When LaCo2SiP (I4mm) is calculated with r2SCAN meta-GGA, the states at the Fermi level is 0.49 per eV per atom.
We ran r2SCAN meta-GGA on CaRh2Al (P4/mmm) and found that its states at the Fermi level is 0.37 per eV per atom.
We ran r2SCAN meta-GGA on NpAgSb2 (P4/nmm) and found that its states at the Fermi level is 0.17 per eV per atom.
When La4FeSn8 (Pmm2) is calculated with r2SCAN meta-GGA, the states at the Fermi level is 0.40 per eV per atom.
We ran r2SCAN meta-GGA on Ba2Pd6PtGe (C2/m) and found that its states at the Fermi level is 0.29 per eV per atom.
When Sc3TiRh4 (P4/mmm) is calculated with r2SCAN meta-GGA, the states at the Fermi level is 0.65 per eV per atom.
When FeZnAl2 (P4/mmm) is calculated with r2SCAN meta-GGA, the states at the Fermi level is 0.26 per eV per atom.
When ScZr2Au3 (Cmmm) is calculated with r2SCAN meta-GGA, the states at the Fermi level is 0.63 per eV per atom.
We ran r2SCAN meta-GGA on Ca2CuGe3 (Fmmm) and found that its states at the Fermi level is 0.15 per eV per atom.
When Pd3Bi2S2 (C2/m) is calculated with r2SCAN meta-GGA, the states at the Fermi level is 0.28 per eV per atom.
We ran r2SCAN meta-GGA on Ag7In4Ga (C2/m) and found that its states at the Fermi level is 0.24 per eV per atom.
We ran r2SCAN meta-GGA on CrPt6Sn (P4/mmm) and found that its states at the Fermi level is 1.06 per eV per atom.
When Tl3Ba2NpTe6 (C2/m) is calculated with r²SCAN+rVV10, the states at the Fermi level is 0.52 per eV per atom.
We ran r²SCAN+rVV10 on KNiNpSe3 (P2_1/m) and found that its states at the Fermi level is 0.26 per eV per atom.
We ran r2SCAN meta-GGA on LuRhIn5 (P4/mmm) and found that its states at the Fermi level is 0.31 per eV per atom.
When ScAu (Cmcm) is calculated with r2SCAN meta-GGA, the states at the Fermi level is 0.82 per eV per atom.